Calculated properties

GFN1-xTB (tight binding) run on TiW2NbSe8 (space group No. 187), point defect Mo_W, 1/8 substitution (remark: doubtful: the cells may differ in a second way, such as a distortion that only some of them made, so their differences needn't come from the stated change) finished: density of states within about 0.4 eV of the Fermi level = 0.584 states/eV per atom
HSE06 run on CdZn2S3 (space group No. 160) finished: calculated smallest direct gap = 2.627 eV
HSE06+D3(BJ) run on U2SO3Cl4 (space group R3m) finished: calculated band gap = 3.1 eV
r2SCAN+rVV10 run on TiSbTe (space group Immm) finished: density of states within about 0.4 eV of the Fermi level = 0.259 states/eV per atom
HSE06 run on LaTa6Sn6 (space group No. 191), point defect Va_Sn^0 (site 3 of 3), 26-atom simulation cell finished: density of states within about 0.4 eV of the Fermi level = 0.335 states/eV per atom
rVV10 run on CuAlTe2 (space group No. 6), 2D form, 3-layer stack finished: electron affinity = 3.8 eV
PBEsol run on CaMgGa2Al (100) (space group No. 119), d_slab = 10.6 Å finished: surface energy = 1.0 J/m²
r2SCAN run on Ag3AsO4 (space group R3c) finished: lattice constant a = 8.693 Å, lattice constant c = 10.61 Å